Computed values

formula, system, theory, remark, ²⁹Si isotropic hyperfine coupling constant [MHz], ²⁹Si anisotropic HFCC A_aniso (A∥ = A_iso + 2A_aniso) [MHz]
Si, "Ge_Si-Si_i pair, charge -1, spin 1/2, about Cs symmetry, nucleus: Si with 4 Si at 2.36 to 2.37 Å, 2.94 Å from the atom with the most spin, mean of 2 alike", DD-PBE0 on HSE06 geometries, probably depends on the cell's size; sensitive to the k-mesh; the isotropic part lacks core polarization, -87.0, -1.86